First-principles data

| compound | case | functional | remark | result |
|---|---|---|---|---|
| clean copper (111) surface | reaction Hf(NMe2)4 → C8H23HfN4* + H* (by C-H scission; Hf(NMe2)4 = tetrakis(dimethylamido)hafnium) at a full inhibitor layer of 1,3-diisopropylimidazol-2-ylidene (bound by IiPr → IiPr*; 1.3 per nm²), 1.48 nm² cell, gas at 10 Pa | transition-state theory on r²SCAN+rVV10 | not checked against measurements; assumes that the H is carried off; with estimated vibrations | log10(net TOF / s⁻¹) at 150 °C, without competing reactions -11.9; log10(net TOF / s⁻¹) at 250 °C, without competing reactions -10.7; log10(net TOF / s⁻¹) at 350 °C, without competing reactions -9.8 |
| clean ruthenium (0001) surface | reaction C6H9* + H2O → BuCCH + OH* at a full inhibitor layer of 1-hexyne (bound by BuCCH → C6H9* + ½ H2; 6.3 per nm²), 1.57 nm² cell, gas at 10 Pa | transition-state theory on r²SCAN+rVV10 | this method missed its lab check on layers' densities and losses; a higher saddle may lie on the way; a lower path may exist; other bonds change too; the loss may only thin the layer | log10(net TOF / s⁻¹) at 150 °C, without competing reactions -19.0; log10(net TOF / s⁻¹) at 250 °C, without competing reactions -13.7; log10(net TOF / s⁻¹) at 350 °C, without competing reactions -10.1; log10(net TOF / s⁻¹) at 450 °C, without competing reactions -7.6 |
| clean TiN(100) | reaction Mo(cht)(CO)3 → Mo(cht)(CO)2* + CO* (Mo(cht)(CO)3 = tricarbonyl(cycloheptatriene)molybdenum) at a full inhibitor layer of aniline (bound by aniline → C6H6N* + ½ H2; 4.5 per nm²), 1.78 nm² cell, gas at 10 Pa | transition-state theory on rev-vdW-DF2//r²SCAN+rVV10 | not checked against measurements; from a constrained structure, not a true saddle; the final products' energy is unknown; the inhibitors move aside, over an unknown barrier; with estimated vibrations | log10(net TOF / s⁻¹) at 150 °C, without competing reactions -58.4; log10(net TOF / s⁻¹) at 250 °C, without competing reactions -47.9; log10(net TOF / s⁻¹) at 350 °C, without competing reactions -40.7 |
| amorphous SiO2 with 4.1 OH per 100 Å² of surface | reaction O-H* + Ru(EtCp)2 → O-Ru(EtCp)* + EtCpH (Ru(EtCp)2 = bis(ethylcyclopentadienyl)ruthenium) at a full inhibitor layer of trimethoxy(phenyl)silane (bound by SiPh(OMe)3 + H* → SiC8H11O2* + CH4O; 2.1 per nm²), less one molecule per cell,, 1.45 nm² cell, gas at 10 Pa | transition-state theory on HSE06-D3(BJ)//r²SCAN+rVV10 | not checked against measurements; one patch of a glass that a learned potential made; the product can fall back, so it assumes a further step that takes 1 s; the reference layer relaxed to a lower form; the slab has a lower form; with estimated vibrations | log10(net TOF / s⁻¹) at 150 °C, without competing reactions -20.5; log10(net TOF / s⁻¹) at 250 °C, without competing reactions -16.0; log10(net TOF / s⁻¹) at 350 °C, without competing reactions -12.7 |
| clean molybdenum (110) surface | reaction MoCl5 → MoCl4* + Cl* at a full inhibitor layer of benzenethiol (bound by PhSH → C6H5S* + ½ H2; 2.0 per nm²), less one molecule per cell,, 1.54 nm² cell, gas at 10 Pa | transition-state theory on r²SCAN+rVV10 | not checked against measurements; the product can fall back, so it assumes a further step that takes 1 s; with estimated vibrations | log10(net TOF / s⁻¹) at 250 °C, without competing reactions 0.6; log10(net TOF / s⁻¹) at 400 °C, without competing reactions 0.5; log10(net TOF / s⁻¹) at 550 °C, without competing reactions 0.4 |
| OH-terminated wz-CoO(0001), 5.7 bridge-bonded OH per nm², a model for cobalt's native oxide | reaction Ru(tmm)(CO)3 → Ru(tmm)(CO)2* + CO (Ru(tmm)(CO)3 = tricarbonyl(trimethylenemethane)ruthenium) at a full inhibitor layer of aniline (bound by aniline + OH* → C6H6N* + H2O; 3.6 per nm²), less one molecule per cell,, 1.40 nm² cell, gas at 10 Pa | transition-state theory on optB88-vdW//r²SCAN+rVV10 | not checked against measurements; from a constrained structure, not a true saddle; other bonds change too; this method nearly closes the oxide's gap; with estimated vibrations | log10(net TOF / s⁻¹) at 150 °C, without competing reactions -4.6; log10(net TOF / s⁻¹) at 250 °C, without competing reactions -3.8; log10(net TOF / s⁻¹) at 350 °C, without competing reactions -3.2 |
| bare W(110) | reaction Mo(C6H6)2 → C12H11Mo* + H* (by C-H scission) at a full inhibitor layer of acetylacetone (enol) (bound by Hacac → C5H7O2* + ½ H2; 2.7 per nm²), 1.48 nm² cell, gas at 10 Pa | transition-state theory on rev-vdW-DF2//r²SCAN+rVV10 | not checked against measurements; a structure isn't fully relaxed; an unconfirmed saddle; assumes that the H is carried off; the top may be a constrained point on the way into the layer; with estimated vibrations | log10(net TOF / s⁻¹) at 150 °C, without competing reactions -29.3; log10(net TOF / s⁻¹) at 250 °C, without competing reactions -23.9; log10(net TOF / s⁻¹) at 350 °C, without competing reactions -20.1 |
| amorphous Al2O3 with 7.2 OH per 100 Å² of surface | reaction [C5H7O2]* + MoO2Cl2 → Cl* + [C5H7O2]MoO2Cl* at a full inhibitor layer of acetylacetone (enol) (bound by Hacac + OH* → C5H7O2* + H2O; 3.6 per nm²), less one molecule per cell,, 1.11 nm² cell, gas at 10 Pa | transition-state theory on optB88-vdW//r²SCAN+rVV10 | not checked against measurements; a surface atom is drawn up, over an unknown barrier; from a constrained structure, not a true saddle; one patch of a glass that a learned potential made; the product can fall back, so it assumes a further step that takes 1 s; the slab has a lower form; the top may be a constrained point on the way into the layer; with estimated vibrations | log10(net TOF / s⁻¹) at 550 °C, without competing reactions -12.7 |
| amorphous HfO2 with 6.7 OH per 100 Å² of surface | reaction O-H* + HfCl4 → O-HfCl3* + HCl at a full inhibitor layer of butyl(dimethylamino)dimethylsilane (bound by SiMe2(nBu)(NMe2) + H* → SiC6H15* + C2H7N; 2.5 per nm²), less one molecule per cell,, 1.19 nm² cell, gas at 10 Pa | transition-state theory on rev-vdW-DF2//r²SCAN+rVV10 | not checked against measurements; one patch of a glass that a learned potential made; with estimated vibrations | log10(net TOF / s⁻¹) at 150 °C, without competing reactions 1.3; log10(net TOF / s⁻¹) at 250 °C, without competing reactions 3.0; log10(net TOF / s⁻¹) at 350 °C, without competing reactions 2.6 |
| bare Co(0001) | reaction Ru(acac)2(CO)2 → C12H13O6Ru* + H* (by C-H scission; Ru(acac)2(CO)2 = bis(acetylacetonato)dicarbonylruthenium), 1.47 nm² cell, gas at 10 Pa | transition-state theory on r²SCAN+rVV10 | this method missed its lab check on sticking probabilities; a higher saddle may lie on the way; an unconfirmed saddle; crowded by its periodic images; from a constrained structure, not a true saddle; the adsorbed molecule has a nearly broken bond | log10(net TOF / s⁻¹) at 150 °C, without competing reactions 4.1; log10(net TOF / s⁻¹) at 250 °C, without competing reactions 4.1; log10(net TOF / s⁻¹) at 350 °C, without competing reactions 4.0; log10(net TOF / s⁻¹) at 450 °C, without competing reactions 4.0 |
| amorphous Si3N4 surface with 4.3 NH2 nm⁻² and 4.3 NH nm⁻² | reaction C8H18O3P* + H2O → OctPO3H2 + OH* at a full inhibitor layer of octylphosphonic acid (bound by OctPO3H2 + NH2* → PC8H18O3* + NH3; 4.3 per nm²), 1.16 nm² cell, gas at 10 Pa | transition-state theory on rev-vdW-DF2//r²SCAN+rVV10 | r2SCAN+rVV10 missed its lab check on layers' densities and losses; its edge-sharing tetrahedra may be unusually reactive; one patch of a glass that a learned potential made; the slab has a lower form | log10(net TOF / s⁻¹) at 150 °C, without competing reactions -11.7; log10(net TOF / s⁻¹) at 250 °C, without competing reactions -8.2; log10(net TOF / s⁻¹) at 350 °C, without competing reactions -6.6; log10(net TOF / s⁻¹) at 450 °C, without competing reactions -5.5 |
| amorphous InGaZnO4 with 6.9 OH per 100 Å² of surface | reaction Ru(PhEt)(Et-chd) → Ru(PhEt)* + Et-chd (Ru(PhEt)(Et-chd) = (1-ethyl-1,4-cyclohexadiene)(ethylbenzene)ruthenium), 1.16 nm² cell, gas at 10 Pa | transition-state theory on optB88-vdW//r²SCAN+rVV10 | r2SCAN+rVV10 missed its lab check on sticking probabilities; a lower path may exist; crowded by its periodic images; one patch of a glass that a learned potential made; the saddle may be that of another motion; the slab has a lower form; with estimated vibrations | log10(net TOF / s⁻¹) at 150 °C, without competing reactions -4.8; log10(net TOF / s⁻¹) at 250 °C, without competing reactions -3.4; log10(net TOF / s⁻¹) at 350 °C, without competing reactions -3.0; log10(net TOF / s⁻¹) at 450 °C, without competing reactions -2.7 |
| amorphous MoO3 slab with a surface OH density of 4.1 per nm², modeling the native oxide on molybdenum | reaction O-H* + Ru(tmm)(CO)3 → O-Ru(CO)3(tmm·H)* (Ru(tmm)(CO)3 = tricarbonyl(trimethylenemethane)ruthenium) at a full inhibitor layer of ethanol (bound by EtOH + OH* → C2H5O* + H2O; 3.4 per nm²), less one molecule per cell,, 1.46 nm² cell, gas at 10 Pa | transition-state theory on rev-vdW-DF2//r²SCAN+rVV10 | not checked against measurements; a higher saddle may lie on the way; a structure isn't fully relaxed; from a constrained structure, not a true saddle; one patch of a glass that a learned potential made; the product can fall back, so it assumes a further step that takes 1 s; with estimated vibrations | log10(net TOF / s⁻¹) at 150 °C, without competing reactions -3.1; log10(net TOF / s⁻¹) at 250 °C, without competing reactions -5.1; log10(net TOF / s⁻¹) at 350 °C, without competing reactions -6.4 |
| Si(110), with one H on each top Si atom | reaction MoOCl4 → MoOCl3* + Cl* (opening one of the surface's Si-Si bonds), 1.25 nm² cell, gas at 10 Pa | transition-state theory on r²SCAN+rVV10 | this method missed its lab check on sticking probabilities; a higher saddle may lie on the way; a spin crossing wasn't calculated; a structure isn't fully relaxed; an approximate top, which may be no true saddle; an electron probably moves on adsorption; its electronic state is in doubt; the path runs on past a lower product; the product can fall back, so it assumes a further step that takes 1 s | log10(net TOF / s⁻¹) at 150 °C, without competing reactions -18.9; log10(net TOF / s⁻¹) at 250 °C, without competing reactions -17.7; log10(net TOF / s⁻¹) at 350 °C, without competing reactions -16.9; log10(net TOF / s⁻¹) at 450 °C, without competing reactions -16.3 |
| hydroxylated rutile SnO2(110), with 4.7 terminal OH and 4.7 bridging OH per nm² | reaction O-[C3H9Si]* + Ru(EtCp)2 → O-Ru(EtCp)* + [C3H9Si]EtCp (Ru(EtCp)2 = bis(ethylcyclopentadienyl)ruthenium) at a full inhibitor layer of (dimethylamino)trimethylsilane (bound by SiMe3(NMe2) + H* → SiC3H9* + C2H7N; 2.3 per nm²), less one molecule per cell,, 1.29 nm² cell, gas at 10 Pa | transition-state theory on HSE06-D3(BJ)//r²SCAN+rVV10 | not checked against measurements; a higher saddle may lie on the way; a product has no bond to the surface, and might desorb; from a constrained structure, not a true saddle; its electronic state is in doubt; may be too low, as electrons probably enter the slab's coarsely sampled conduction band; other bonds change too; sensitive to the slab's thickness; the true top may be higher; with estimated vibrations | log10(net TOF / s⁻¹) at 150 °C, without competing reactions -55.1; log10(net TOF / s⁻¹) at 250 °C, without competing reactions -43.9; log10(net TOF / s⁻¹) at 350 °C, without competing reactions -36.3 |
| disordered RuO2 on Ru(0001) with an OH density of 3.8 nm⁻² (ruthenium native-oxide model) | reaction [C4H9S]* + Ru(EtCp)2 → EtCp* + [C4H9S]Ru(EtCp) (Ru(EtCp)2 = bis(ethylcyclopentadienyl)ruthenium) at a full inhibitor layer of butanethiol (bound by BuSH + OH* → C4H9S* + H2O; 3.8 per nm²), less one molecule per cell,, 1.57 nm² cell, gas at 10 Pa | transition-state theory on r²SCAN+rVV10 | not checked against measurements; from a constrained structure, not a true saddle; its electronic state is in doubt; one patch of a glass that a learned potential made; the reference layer relaxed to a lower form; with estimated vibrations | log10(net TOF / s⁻¹) at 150 °C, without competing reactions -33.6; log10(net TOF / s⁻¹) at 250 °C, without competing reactions -26.3; log10(net TOF / s⁻¹) at 350 °C, without competing reactions -21.4 |
| bare Pt(111) | reaction Ru(tmm)(CO)3 → Ru(tmm)(CO)2* + CO* (Ru(tmm)(CO)3 = tricarbonyl(trimethylenemethane)ruthenium) at a full inhibitor layer of acetic acid (bound by AcOH → C2H3O2* + ½ H2; 7.2 per nm²), 1.67 nm² cell, gas at 10 Pa | transition-state theory on rev-vdW-DF2//r²SCAN+rVV10 | not checked against measurements; from a constrained structure, not a true saddle; the final products' energy is unknown; the inhibitors move aside, over an unknown barrier; with estimated vibrations | log10(net TOF / s⁻¹) at 150 °C, without competing reactions -46.8; log10(net TOF / s⁻¹) at 250 °C, without competing reactions -38.3; log10(net TOF / s⁻¹) at 350 °C, without competing reactions -32.4 |
| N-MoOF3* on AlN(0001) (surface Al terminated by 75% NH2 and 25% NH3), formed by reaction of MoOF4 with N-H* and elimination of HF | reaction MoOF3* + H2 → MoHOF2* + HF, 1.00 nm² cell, gas at 10 Pa | transition-state theory on ωB97M-V//r²SCAN+rVV10 | not checked against measurements; the polar slab has an unscreened field; the precursor's own reaction is doubtful; the reference surface relaxed to a lower form | log10(net TOF / s⁻¹) at 150 °C, without competing reactions -14.9; log10(net TOF / s⁻¹) at 250 °C, without competing reactions -11.6; log10(net TOF / s⁻¹) at 350 °C, without competing reactions -9.3; log10(net TOF / s⁻¹) at 450 °C, without competing reactions -7.7 |
| bare cubic TaN(100), distorted | reaction Ta(NMe2)5 → Ta(NMe2)4* + NMe2* (Ta(NMe2)5 = pentakis(dimethylamido)tantalum) at a full inhibitor layer of aniline (bound by aniline → C6H6N* + ½ H2; 3.9 per nm²), less one molecule per cell,, 1.54 nm² cell, gas at 10 Pa | transition-state theory on rev-vdW-DF2//r²SCAN+rVV10 | not checked against measurements; a product has no bond to the surface, and might desorb; from a constrained structure, not a true saddle; its electronic state is in doubt; the ideal slab's distortion is peculiar to this cell; with estimated vibrations | log10(net TOF / s⁻¹) at 150 °C, without competing reactions -26.2; log10(net TOF / s⁻¹) at 250 °C, without competing reactions -22.2; log10(net TOF / s⁻¹) at 350 °C, without competing reactions -19.6 |